First-principles data

Within DFT (LDA), FeSc2BaO6 [R-3] is found to have a DOS near E_F (about ±0.2 eV) of 0.550 states/eV per atom, a spin polarisation near the Fermi level of -100 % and a maximum local spin moment of 1.701 Bohr magnetons.
Ni7Mn [Fm-3m] (P = 4 GPa) was studied in DFT-r2SCAN, where its DOS near E_F (about ±0.2 eV) equals 0.884 states/eV per atom, its spin polarisation near the Fermi level equals -68.87 % and its maximum local spin moment equals 3.541 Bohr magnetons.
Mo3V2Nb4 [P-3m1] (ε_biax = -1% in the (0001) plane) was studied in OFR2, where its DOS near E_F (about ±0.2 eV) equals 1.084 states/eV per atom.
ZnCdSSe [P2/m] was studied in DFT-PBEsol, where its DOS near E_F (about ±0.2 eV) equals 0.278 states/eV per atom.
ZnMn5 [Cmmm] was studied in DFT-r2SCAN (remark: doubtful), where its DOS near E_F (about ±0.2 eV) equals 0.879 states/eV per atom, its spin polarisation near the Fermi level equals 1.01 % and its maximum local spin moment equals 3.060 Bohr magnetons.
A15 RhCr3 (ε_biax = +1% in the (001) plane, all other strains zero) was studied in HISS, where its DOS near E_F (about ±0.2 eV) equals 0.742 states/eV per atom, its total energy per atom referenced to zero strain equals 4.610 meV per atom and its average in-plane stress (tensile positive) equals 5.891 GPa.
Sn2MoWY2C [Cm] was studied in DFT-r2SCAN, where its DOS near E_F (about ±0.2 eV) equals 0.344 states/eV per atom.
CrAsS4 [C2/m] (C2/m (form 2) before relaxation) was studied in PBEsol+SOC, where its DOS near E_F (about ±0.2 eV) equals 0.486 states/eV per atom, its maximum local spin moment equals 2.379 Bohr magnetons and its largest magnitude of the atomic orbital moment μ_L equals 0.022 Bohr magnetons.
SnCoIrCr [F-43m] was studied in SOGGA, where its DOS near E_F (about ±0.2 eV) equals 0.717 states/eV per atom, its Fermi velocity averaged over the Fermi surface equals 1.885 10⁵ m/s, its spin polarisation near the Fermi level equals 96.28 % and its maximum local spin moment equals 2.552 Bohr magnetons.
CaLaGa4 [F-43m] was studied in DFT-PBEsol, where its DOS near E_F (about ±0.2 eV) equals 0.547 states/eV per atom, its Hill shear modulus equals 33.73 GPa, its Young's modulus (Voigt–Reuss–Hill average) equals 86.19 GPa, its C11 equals 111.8 GPa, its C12 equals 40.99 GPa and its C44 equals 32.68 GPa.
Within DFT-PBEsol, Al4Ir2Fe [I4/mmm] is found to have a DOS near E_F (about ±0.2 eV) of 0.290 states/eV per atom, a Hill shear modulus of 105.1 GPa, a Young's modulus (Voigt–Reuss–Hill average) of 265.8 GPa, a C11 of 300.4 GPa, a C12 of 125.0 GPa and a C13 of 130.2 GPa.
AlGaCo2Ir2Hf2 [P-4m2] (ε_biax = -2.4% in the (001) plane) was studied in DFT-r2SCAN, where its DOS near E_F (about ±0.2 eV) equals 0.256 states/eV per atom, its spin polarisation near the Fermi level equals 98.12 % and its maximum local spin moment equals 1.235 Bohr magnetons.
Mo3Ta5 [P4/mmm] was studied in DFT (LDA), where its DOS near E_F (about ±0.2 eV) equals 0.802 states/eV per atom.
Within DFT-HSE06, SbInPAs [R3m] is found to have a DOS near E_F (about ±0.2 eV) of 0.063 states/eV per atom.
RhCoMnHf [F-43m] (ε_[001] = -0.5%, uniaxial) was studied in rMS-RPBEl, where its DOS near E_F (about ±0.2 eV) equals 0.382 states/eV per atom, its Fermi velocity averaged over the Fermi surface equals 4.161 10⁵ m/s, its spin polarisation near the Fermi level equals 61.24 % and its maximum local spin moment equals 3.813 Bohr magnetons.
Within AM05, Hg4AgCuAl2 [R-3m] is found to have a DOS near E_F (about ±0.2 eV) of 0.290 states/eV per atom.
AgAu6Nb [C2/m] (ε_[001] = -2.4%, uniaxial) was studied in DFT-r2SCAN, where its DOS near E_F (about ±0.2 eV) equals 0.428 states/eV per atom, its total energy per atom referenced to zero strain equals 2.066 meV per atom and its stress along the uniaxial loading direction (positive for tension) equals -1.511 GPa.
BiAg3Se4 [C2/m] was studied in DFT (LDA), where its DOS near E_F (about ±0.2 eV) equals 0.383 states/eV per atom.
Ni5Mn [P-62m] (ε_biax = -2.25% in the (0001) plane) was studied in DFT (LDA), where its DOS near E_F (about ±0.2 eV) equals 1.486 states/eV per atom, its spin polarisation near the Fermi level equals -3.26 % and its maximum local spin moment equals 2.401 Bohr magnetons.
Pd2Ir7 [P-31m] (lattice fixed to that of Ir7Ni2) was studied in DFT-HSE06, where its DOS near E_F (about ±0.2 eV) equals 0.768 states/eV per atom.
ZrTaI6 [P-31m] was studied in rev-vdW-DF2 (remark: doubtful: a missing or small moment may come from starting with too little spin, or none), where its DOS near E_F (about ±0.2 eV) equals 0.775 states/eV per atom.
In3Pd2RhY2La [Amm2] was studied in LAK, where its DOS near E_F (about ±0.2 eV) equals 0.723 states/eV per atom.
Sb4SeTe5 [Imm2] (P = 1.5 GPa) was studied in DFT (LDA), where its DOS near E_F (about ±0.2 eV) equals 0.636 states/eV per atom.
Within DFT-PBEsol, Nb2Fe3Ni4 [C2/m] is found to have a DOS near E_F (about ±0.2 eV) of 1.018 states/eV per atom, a spin polarisation near the Fermi level of -39.27 % and a maximum local spin moment of 1.991 Bohr magnetons.
Within vdW-DF-C09, BaCuZn2 [R-3m] is found to have a DOS near E_F (about ±0.2 eV) of 0.636 states/eV per atom, a Fermi velocity averaged over the Fermi surface of 5.219 10⁵ m/s and a ΔE (vs. Cmcm phase) of 8.73 meV per atom.
Within BEEF-vdW, CoPtFe3Mn3 [P4mm] (ε_biax = +0.75% in the (001) plane) (remark: doubtful) is found to have a DOS near E_F (about ±0.2 eV) of 1.238 states/eV per atom, a spin polarisation near the Fermi level of -11.70 % and a maximum local spin moment of 2.245 Bohr magnetons.
Hg3AgNb6 [Amm2] was studied in r²SCAN-L, where its DOS near E_F (about ±0.2 eV) equals 0.579 states/eV per atom.
InAu8 [I4/mmm] was studied in DFT (LDA) (remark: doubtful), where its DOS near E_F (about ±0.2 eV) equals 0.337 states/eV per atom.
Within vdW-DF-cx, Pd2Ag2SbAs [P4mm] is found to have a DOS near E_F (about ±0.2 eV) of 0.380 states/eV per atom.
Within WC, Y6Mg2N [Fm-3m] is found to have a DOS near E_F (about ±0.2 eV) of 1.180 states/eV per atom.
Sc3Se2S [Immm] was studied in MS1, where its DOS near E_F (about ±0.2 eV) equals 0.496 states/eV per atom.
As4Te3 [R-3m] (ε_biax = -0.8% in the (0001) plane) was studied in DFT (LDA) (remark: doubtful), where its DOS near E_F (about ±0.2 eV) equals 0.088 states/eV per atom.